{"compound": "VMo₄", "space_group": "C2/m", "system": "(001) facet, 8.0 Å film", "method": "rMGGAC", "electron work function [eV]": 3.88}
{"compound": "KGeTe3", "space_group": "P-1", "system": "(001) surface, 13.0 Å film", "method": "DFT-LDA", "electron affinity (EA) [eV]": 3.49}